{"compound": "RuO2(110)-supported Au_4 cluster (bare support)", "system": "lowest in energy among the heaped or upright isomers", "method": "GGA-PBEsol", "remark": "the slab's magnetism may be an artefact", "shortest Au-Au internuclear distance in the cluster [Å]": 2.57, "shortest bond length to surface O [Å]": 2.05, "total Bader charge of the cluster [e]": 0.63, "net Hirshfeld spin moment of the cluster [Bohr magnetons]": 0.0, "energy to detach the cluster from the support with its shape held frozen (positive if bound) [eV]": 4.69}